Simulation summary

- gaseous InH2(NH3), name: amminedihydridoindium: ωB97M-V without VV10//ωB97X-D3(BJ) (remark: not checked against measurements) mean static electronic polarizability ⟨α⟩ 9.94 Å^3
- gaseous OsF5, name: osmium pentafluoride: ωB97M-V without VV10//ωB97X-D3(BJ) (remark: not checked against measurements) mean static electronic polarizability ⟨α⟩ 6.64 Å^3
- gaseous SiPhF2, name: difluoro(phenyl)silicon: ωB97M-V without VV10//ωB97X-D3(BJ) (remark: not checked against measurements) mean static electronic polarizability ⟨α⟩ 14.6 Å^3
- gaseous In(vinyl)2, name: divinylindium: ωB97M-V without VV10//ωB97X-D3(BJ) (remark: not checked against measurements) mean static electronic polarizability ⟨α⟩ 14.5 Å^3
- gaseous MnF, name: manganese monofluoride: ωB97M-V without VV10//ωB97X-D3(BJ) (remark: not checked against measurements) mean static electronic polarizability ⟨α⟩ 6.97 Å^3
- gaseous SiMe2, name: dimethylsilicon: ωB97M-V without VV10//ωB97X-D3(BJ) (remark: not checked against measurements) mean static electronic polarizability ⟨α⟩ 9.21 Å^3
- gaseous B(SMe)3, name: tris(methanethiolato)borane: ωB97M-V without VV10//ωB97X-D3(BJ) (remark: not checked against measurements) mean static electronic polarizability ⟨α⟩ 17.5 Å^3
- gaseous MoO2Me, name: methyldioxomolybdenum: ωB97M-V without VV10//ωB97X-D3(BJ) (remark: not checked against measurements) mean static electronic polarizability ⟨α⟩ 8.95 Å^3
- gaseous Mg(thd)2, name: bis(2,2,6,6-tetramethyl-3,5-heptanedionato)magnesium: ωB97M-V without VV10//ωB97X-D3(BJ) (remark: not checked against measurements) mean static electronic polarizability ⟨α⟩ 45.3 Å^3
- gaseous SiCpF, name: (cyclopentadienyl)fluorosilicon: ωB97M-V without VV10//ωB97X-D3(BJ) (remark: not checked against measurements) mean static electronic polarizability ⟨α⟩ 12.5 Å^3
- gaseous InClI2, name: chlorodiiodoindium: ωB97M-V without VV10//ωB97X-D3(BJ) (remark: not checked against measurements) mean static electronic polarizability ⟨α⟩ 18.2 Å^3
- gaseous GaHMeCl, name: chlorohydrido(methyl)gallium: ωB97M-V without VV10//ωB97X-D3(BJ) (remark: not checked against measurements) mean static electronic polarizability ⟨α⟩ 8.40 Å^3
- gaseous AlMe2(OSiMe3), name: dimethyl(trimethylsiloxo)aluminium: ωB97M-V without VV10//ωB97X-D3(BJ) (remark: not checked against measurements) mean static electronic polarizability ⟨α⟩ 17.1 Å^3
- gaseous GeHF2Cl, name: chlorodifluorogermane: ωB97M-V without VV10//ωB97X-D3(BJ) (remark: not checked against measurements) mean static electronic polarizability ⟨α⟩ 6.33 Å^3
- gaseous SiH2(nPr), name: dihydrido(propyl)silicon: ωB97M-V without VV10//ωB97X-D3(BJ) (remark: not checked against measurements) mean static electronic polarizability ⟨α⟩ 10.8 Å^3
- gaseous MnCl2, name: manganese dichloride: ωB97M-V without VV10//ωB97X-D3(BJ) (remark: not checked against measurements) mean static electronic polarizability ⟨α⟩ 8.24 Å^3
- gaseous B(OH2), name: aquaboron: ωB97M-V without VV10//ωB97X-D3(BJ) (remark: not checked against measurements) mean static electronic polarizability ⟨α⟩ 6.13 Å^3
- gaseous Si(SiMe3)Cl2, name: dichloro(trimethylsilyl)silicon: ωB97M-V without VV10//ωB97X-D3(BJ) (remark: not checked against measurements) mean static electronic polarizability ⟨α⟩ 18.5 Å^3
- gaseous MoF2, name: molybdenum difluoride: ωB97M-V without VV10//ωB97X-D3(BJ) (remark: not checked against measurements) mean static electronic polarizability ⟨α⟩ 6.54 Å^3
- gaseous ZrF4(NMe3), name: tetrafluoro(trimethylamine)zirconium: ωB97M-V without VV10//ωB97X-D3(BJ) (remark: not checked against measurements) mean static electronic polarizability ⟨α⟩ 12.3 Å^3
- gaseous Hf(OEt)4, name: tetraethoxohafnium: ωB97M-V without VV10//ωB97X-D3(BJ) (remark: not checked against measurements) mean static electronic polarizability ⟨α⟩ 23.8 Å^3
- gaseous BCl(NH3), name: amminechloroboron: ωB97M-V without VV10//ωB97X-D3(BJ) (remark: not checked against measurements) mean static electronic polarizability ⟨α⟩ 8.78 Å^3
- gaseous TiCl2(OH), name: dichloro(hydroxo)titanium: ωB97M-V without VV10//ωB97X-D3(BJ) (remark: not checked against measurements) mean static electronic polarizability ⟨α⟩ 9.96 Å^3
- gaseous SeO2(OH)2, name: dihydroxodioxoselenium: ωB97M-V without VV10//ωB97X-D3(BJ) (remark: not checked against measurements) mean static electronic polarizability ⟨α⟩ 6.48 Å^3
- gaseous TiF2(NMe2)2, name: bis(dimethylamido)difluorotitanium: ωB97M-V without VV10//ωB97X-D3(BJ) (remark: not checked against measurements) mean static electronic polarizability ⟨α⟩ 16.0 Å^3
- gaseous InS, name: indium monosulfide: ωB97M-V without VV10//ωB97X-D3(BJ) (remark: not checked against measurements) mean static electronic polarizability ⟨α⟩ 10.6 Å^3
- gaseous Mg(allyl)2, name: bis(allyl)magnesium: ωB97M-V without VV10//ωB97X-D3(BJ) (remark: not checked against measurements) mean static electronic polarizability ⟨α⟩ 15.5 Å^3
- gaseous TiH3, name: titanium trihydride: ωB97M-V without VV10//ωB97X-D3(BJ) (remark: not checked against measurements) mean static electronic polarizability ⟨α⟩ 7.16 Å^3
- gaseous Fe(CO)4(SMe2), name: tetracarbonyl(dimethyl sulfide)iron: ωB97M-V without VV10//ωB97X-D3(BJ) (remark: not checked against measurements) mean static electronic polarizability ⟨α⟩ 20.2 Å^3
- gaseous TiO(OH)2, name: dihydroxooxotitanium: ωB97M-V without VV10//ωB97X-D3(BJ) (remark: not checked against measurements) mean static electronic polarizability ⟨α⟩ 6.48 Å^3
- gaseous InH2(NEt2), name: (diethylamido)dihydridoindium: ωB97M-V without VV10//ωB97X-D3(BJ) (remark: not checked against measurements) mean static electronic polarizability ⟨α⟩ 14.9 Å^3
- gaseous MnCl(CO)2, name: dicarbonylchloromanganese: ωB97M-V without VV10//ωB97X-D3(BJ) (remark: not checked against measurements) mean static electronic polarizability ⟨α⟩ 12.8 Å^3